Simulation summary

monoclinic Ru-Co-Ni compound RuCoNi(010) surface (P2₁/m), 6.4 Å film / vdW-DF / DOS within ~0.2 eV of EF: 1.538 states/eV per atom / spin polarization near the Fermi level: -6.85 % / largest atomic spin magnetic moment: 1.615 Bohr magnetons
SnPtS4 (C2/m), sheet, 2 layers / PBE+D3(BJ) / calculated Eg (direct): 1.203 eV
orthorhombic Mn₃FeRu₂As₃ (manganese iron ruthenium arsenide) (Amm2) / PBE+rVV10L / net spin moment: 1.36 Bohr magnetons per atom
orthorhombic SnGeSi₄ (Imm2) / PET-OMAD-S (machine-learned potential) / lowest Γ-point phonon frequency excluding acoustic modes (imaginary reported as negative): 70.29 cm^-1
ZrTiSi2 (P21/m) / LDA / formation enthalpy: -0.89 eV per atom
α-quartz germania(0001) surface (P3₂21), 9.5 Å film / PBE / VBM depth below vacuum: 8.21 eV
trigonal Te (tellurium) (P3₁21) / r2SCAN+D3(BJ) / calculated E_gap: 0.46 eV; vs observed: band gap = 0.33 eV (298 K)
CdI2-type palladium ditelluride(101̄0) surface, 10.6 Å film / PBE / WF: 4.85 eV